Computed values

compound	space group	case	method	remark	result
FeWO4Cl	P4/nmm	-	vdW-DF-cx	not the ground state	maximum spin magnetic moment on a single atom 3.950 μ_B
CsVMo2O8	-	(10-10)-oriented film, ca. 15 Å thick, outermost molybdenum exchanged for tungsten	r2SCAN	-	E_vac − E_CBM 3.98 eV
hexagonal Co5Al	P-62m	neutral vacancy on the cobalt sublattice (V_Co) (next to 2 Al and 10 Co), periodic cell with 36 atoms	LDA	-	electronic DOS in a window of about ±0.4 eV centered on the Fermi energy 1.272 states/eV per atom; spin polarization around the Fermi energy -51.21 %; net magnetic moment of the simulation cell (spin only) 37.83 μ_B; maximum spin magnetic moment on a single atom 1.403 μ_B
tetragonal Au4In(100) surface	I4/m	13.2 Å thin film	PBEsol	-	specific surface energy 0.99 J/m^2
monoclinic Au3Cu7	C2/m	-	HSE06	-	electronic DOS in a window of about ±0.2 eV centered on the Fermi energy 0.221 states/eV per atom
monoclinic BaSrSi4	P2/m	-	PET-MAD-S 1.6 (machine-learned potential)	-	bulk elastic modulus 52 GPa
hexagonal Ta4GaAlC2(11-20) surface	P-6m2	7.7 Å thin film	r2SCAN	-	vacuum work function 3.85 eV
orthorhombic MgPt3O6	Cmmm	sodium incorporated on the magnesium sublattice (Na_Mg), 1-in-6 replacement	HSE06	-	calculated largest spacing between adjacent energy levels near the Fermi level 1.465 eV; calculated energy gap between occupied and unoccupied states 0.000 eV